First-principles data

Crystal & Symmetry & System & Functional & Remark & Result \\
\hline
reaction RuCp2* → Ru(Cp)* + (Cp)* on Ru(10-15) precovered with 1.8 (Cp) per nm² & - & supercell area of 1.69 nm² & harmonic transition-state theory on optB88-vdW//rev-vdW-DF2 & the same calculation in rev-vdW-DF2 missed its lab check on clean surfaces' barriers; the barrier may be too high, as the path starts above the reactants' lowest state; may be too fast, as any rise to the separated fragments isn't counted & log10 of the forward rate constant in s⁻¹ (200 °C) 6.8; log10 of the forward rate constant in s⁻¹ (300 °C) 7.9; log10 of the forward rate constant in s⁻¹ (400 °C) 8.6; log10 of the reaction probability per collision from the gas (300 °C, if the layer doesn't block it) 0.0 \\
bare Si(100) in the p(2×2) buckled-dimer reconstruction & - & reaction PCl3 → PCl2* + Cl*, in-plane cell area 1.18 nm², pressure of the gas 10 Pa & transition-state theory on r²SCAN+rVV10 & this method missed its lab check on sticking probabilities; an upper limit; no saddle was found & log10 of the net rate per site in s⁻¹, ignoring competing reactions (150 °C) 4.3; log10 of the net rate per site in s⁻¹, ignoring competing reactions (250 °C) 4.3; log10 of the net rate per site in s⁻¹, ignoring competing reactions (350 °C) 4.3; log10 of the net rate per site in s⁻¹, ignoring competing reactions (450 °C) 4.2 \\
reaction Ti(N(CH3)2)4(g) + Al(CH3)3(g) + 7/2 H2(g) → TiAl(s) + 4 HN(CH3)2(g) + 3 CH4(g) & - & - & rev-vdW-DF2 & this method missed its lab check, putting depositions too far uphill & electronic reaction energy -1.08 eV; reaction free energy with each gas at 1 bar (200 °C) -1.31 eV; reaction free energy with each gas at 1 bar (300 °C) -1.48 eV; reaction free energy with each gas at 1 bar (400 °C) -1.64 eV \\
InGaZnO₄ & P2/m & Mg_Zn–Oᵢ center, net charge +2, row-wise ordering of Ga and Zn atoms & r2SCAN & such values missed their lab check, which had only other elements & initial-state Ga 2p binding-energy shift from the perfect crystal (one atom 3.0 Å from the defect's centre) 0.94 eV; initial-state Zn 2p binding-energy shift from the perfect crystal (one atom 3.1 Å from the defect's centre) 1.06 eV; initial-state In 3d binding-energy shift from the perfect crystal (one atom 3.2 Å from the defect's centre) 0.74 eV; initial-state In 3d binding-energy shift from the perfect crystal (one atom 3.4 Å from the defect's centre) 0.95 eV; initial-state Ga 2p binding-energy shift from the perfect crystal (one atom 3.8 Å from the defect's centre) 0.62 eV; initial-state Zn 2p binding-energy shift from the perfect crystal (one atom 4.0 Å from the defect's centre) 0.67 eV \\